DFT results

formula  case  functional  indium-115 quadrupole coupling constant eQV_zz/h [MHz]  ηQ  Voronoi spin population of the atom [electrons]  Ns↑ − Ns↓ in the atom's PAW sphere [electrons]  p-orbital spin population in the atom's PAW sphere [electrons]  atomic d spin population ρd (PAW sphere) [electrons]
c-In2O3  defect pair of a N-on-O substitution and an Al-on-In substitution (N_O–Al_In), charge 0, spin 1/2, on the In site with 6 O at a mean 2.18 Å, about C1 symmetry, nucleus: In with 1 N at 2.16 Å and 5 O at 2.16 to 2.24 Å, 2.16 Å from the atom with the most spin  HSE06  -176  0.88  -0.006  -0.008  -0.005  0.002